Computed values

Zn6SSe2Te3 in P3m1, trigonal
functional: r2SCAN
E_f: -0.7 eV atom⁻¹

Fe3MnPt3Ni5 in Pmmm
functional: revPBE
remark: doubtful: it includes the strain energy of another functional's geometry
E_f: -0.1 eV atom⁻¹

stannite-type Ag2ZnGeS4
functional: PW91
remark: doubtful: it includes the strain energy of another functional's geometry
E_f: -0.4 eV atom⁻¹
expt.: Ag2ZnGeS4 (phase not stated): formation enthalpy = -449.2 kJ/mol, or -0.582 eV/atom (298 K)

DyIrCo2 in R-3m
functional: PBE
E_f: -0.3 eV atom⁻¹

W5MoN6 in P3m1, trigonal
functional: PET-OMAD-S (machine-learned potential)
E_f: -0.3 eV atom⁻¹

Ti5Nb2N7 in C2/m, monoclinic, C2/m-ordered, unlike-pair fraction 38%
functional: PET-OMat-S (machine-learned potential)
E_f: -1.5 eV atom⁻¹

InGa3Sb4 in Pmm2
functional: SCAN
remark: doubtful: it includes the strain energy of another functional's geometry
E_f: -0.1 eV atom⁻¹

TiWMoAl in F-43m, cubic
functional: PET-OMat-S (machine-learned potential)
E_f: -0.1 eV atom⁻¹